When N_{O} in ZnInGaO4 in R3m (ordered cell, O site with 3×Ga + 1×Zn coordination, neutral charge state, 1 unpaired e⁻, 1e20 defects/cm³, at 300 K, RTA solution of the BTE) is calculated with HSE06 (partly with r2SCAN force constants) + T-matrix and Boltzmann transport (remark: the same calculation in r2SCAN missed its lab check; leaves out scattering by the defect's spin or reorientation; the real, disordered material conducts heat much less well), the mean free path below which phonons carry 50% of the heat is 150 nm.